Cr2Ni5Pt (I4/mmm, no. 139) was studied in rev-vdW-DF2 (remark: doubtful: it includes the strain energy of another functional's geometry), where its formation energy equals -0.04 eV/atom. AgAu3Br3I (Cm, no. 8) was studied in r2SCAN+SOC, where its formation energy equals -0.21 eV/atom. Ti6PdPb (Pm-3) was studied in LAK (remark: doubtful: it includes the strain energy of another functional's geometry), where its formation energy equals -0.08 eV/atom. Within r2SCAN+D3(BJ), WMoSSe3 (P3m1, no. 156) is found to have a formation energy of -0.76 eV/atom. Within r2SCAN, SbTe (I4/mmm, no. 139) is found to have a formation energy of 0.03 eV/atom. Within optB88-vdW, PbGe (Imm2) (remark: doubtful: it includes the strain energy of another functional's geometry) is found to have a formation energy of 0.23 eV/atom. NaCdP (P6_3/mmc, no. 194) was studied in HSE06, where its formation energy equals -0.33 eV/atom. Cd2HgMg2S5 (R3m) was studied in GAM, where its formation energy equals -0.63 eV/atom. Within PBEsol, Sb3Al2AsN2P2 (Cm) is found to have a formation energy of -0.01 eV/atom. Mo4RhPt3 (Amm2, no. 38) was studied in PET-OMat-S (machine-learned potential), where its formation energy equals -0.32 eV/atom. HfFe2Pd9 (P-3m1, no. 164) was studied in optB88-vdW (remark: not the ground state; doubtful: it includes the strain energy of another functional's geometry), where its formation energy equals -0.33 eV/atom. GaB3N2Sb2 (Imm2, no. 44) was studied in PBEsol+D3(BJ) (remark: doubtful: it includes the strain energy of another functional's geometry), where its formation energy equals 0.43 eV/atom. L21 LuAu2In was studied in HSE06, where its formation energy equals -0.71 eV/atom. Within r2SCAN, Cu3Pd (R-3m, no. 166) is found to have a formation energy of -0.01 eV/atom. Within HSE06, LaSeCl (Pnma, no. 62) is found to have a formation energy of -2.44 eV/atom. Ti4WGa3 (P4/mmm, no. 123) was studied in LDA (remark: doubtful: it includes the strain energy of another functional's geometry), where its formation energy equals -0.40 eV/atom.